Computed values

Compound & Symmetry & Theory & Energy above the ground-state hull [meV atom⁻¹] & ρ_calc [g/cm^3] \\
\hline
calcium silver cobalt chloride (CaAgCoCl₅) & C2/c & r2SCAN+U+rVV10 & 81 & 3.10 \\